Task: estimate the r2SCAN+rVV10 result for a film of tetragonal TiAl3(001) on hexagonal Zr3Al3C5(0001).
Answer: interface separation energy 2.81 J/m², minimum interfacial distance 2.62 Å and contact potential difference 1.52 eV

Task: estimate the r²SCAN result for amorphous Ti0.6Zr0.4O1.22N0.52 on 4H-SiC (remark: a learned potential made the glass).
Answer: insulator density 4.483 g/cm^3 and optical dielectric constant of the insulator 6.187